DFT results

| Crystal | Symmetry | System | Theory | Seebeck coefficient with 10²⁰ electrons per cm³ at 300 K, with scattering in proportion to the density of states [μV/K] | Seebeck coefficient with 10²⁰ holes per cm³ at 300 K, with scattering in proportion to the density of states [μV/K] |
|---|---|---|---|---|---|
| platinum diarsenide | Pa-3, #205 | temperature: 300, doping: 20 | scattering in proportion to the density of states in r2SCAN with spin-orbit coupling | -16 | 100 |
| NbPtAl | F-43m, #216 | temperature: 300, doping: 20 | scattering in proportion to the density of states in r2SCAN with spin-orbit coupling | -10 | -14 |
| Pr2SeS2 | Pnma, #62 | temperature: 300, doping: 20 | scattering in proportion to the density of states in r2SCAN | -39 | 72 |
| KZr2N3 | P-3m1, #164 | temperature: 300, doping: 20 | scattering in proportion to the density of states in r2SCAN with spin-orbit coupling | -147 | 118 |
| molybdenum sulfoselenide | P-6m2, #187 | temperature: 300, doping: 20 | scattering in proportion to the density of states in r2SCAN with spin-orbit coupling | -127 | 119 |
| Fe3Al2Si3 | P-1, #2 | temperature: 300, doping: 20 | scattering in proportion to the density of states in r2SCAN | -231 | 101 |
| NaNbTe2 | P-6m2, #187 | temperature: 300, doping: 20 | scattering in proportion to the density of states in r2SCAN with spin-orbit coupling | -127 | 47 |
| hexagonal molybdenum(IV) telluride | - | temperature: 300, doping: 20 | scattering in proportion to the density of states in r2SCAN with spin-orbit coupling | -137 | 145 |